[r2SCAN meta-GGA] tetragonal NiPdSn4 (space group #123), Mössbauer hyperfine parameters of 119Sn: Sn IS vs. CaSnO3 or SnO2 = 2.10 mm/s, quadrupole splitting ΔEQ of Sn = 0.14 mm/s, main component Vzz of the EFG tensor at Sn = -1.51 ×10²¹ V/m², quadrupole asymmetry parameter for tin = 0.93
[r2SCAN+rVV10] monoclinic Tl2BiSbTe4 (space group #10): ΔHf = -0.29 eV per atom
[r2SCAN+rVV10] rhombohedral HgGa4Sb4Te (space group #160): bulk modulus K = 53 GPa
[r2SCAN+U] tetragonal SrCu2(BO3)2 (SCBO) (space group #121): mean Bader basin volume V_Bader of Sr = 16.8 Å3, mean Bader basin volume V_Bader of Cu = 12.3 Å3, mean Bader basin volume V_Bader of B = 1.6 Å3, mean Bader basin volume V_Bader of O = 15.1 Å3
[r2SCAN+rVV10] monoclinic La6SnP2Se3 (space group #12): mean Bader basin volume V_Bader of La = 23.4 Å3, mean Bader basin volume V_Bader of Sn = 40.6 Å3, mean Bader basin volume V_Bader of P = 33.4 Å3, mean Bader basin volume V_Bader of Se = 34.4 Å3
[r2SCAN+rVV10] monoclinic C6H4N2O (space group #14): mean Bader basin volume V_Bader of C = 10.1 Å3, mean Bader basin volume V_Bader of H = 5.4 Å3, mean Bader basin volume V_Bader of O = 17.1 Å3, mean Bader basin volume V_Bader of N = 15.2 Å3
[r2SCAN meta-GGA] orthorhombic Hf6MoIn5 (space group #65): N(EF) with SOC = 0.61 per eV per atom
[r2SCAN+U] Cs2CdNiF6 (space group Fm-3m): occupation n_5p per Cs atom = 5.9, cesium 5p band centre (filled states only, valence band top at zero) = -5.02 eV, occupation n_4d per Cd atom = 10, cadmium 4d band centre (filled states only, valence band top at zero) = -5.92 eV, occupation n_3d per Ni atom = 8.1, nickel 3d band centre (filled states only, valence band top at zero) = -1.71 eV
[r2SCAN meta-GGA] monoclinic Sc3Ag2Al4 (space group #12): L* (CIELAB colour) = 75, CIELAB a* = 0.00, yellowness (b*) = 10, chroma in the CIE L*a*b* colour space = 10
[r2SCAN meta-GGA] Nb8W (space group I4/mmm): L* (CIELAB colour) = 79, CIELAB a* = 2, yellowness (b*) = -1, chroma in the CIE L*a*b* colour space = 2
[r2SCAN meta-GGA] monoclinic Eu(OH)2·H2O (space group #11): occupation n_1s per H atom = 0.3, centroid of the occupied H 1s PDOS (EF = 0) = -10.11 eV
[r2SCAN+U+rVV10] monoclinic InTiVCl6 (space group #15): me* (2° from [101]) = 6.2 m0, effective electron mass at 27° to the a direction = 27 m0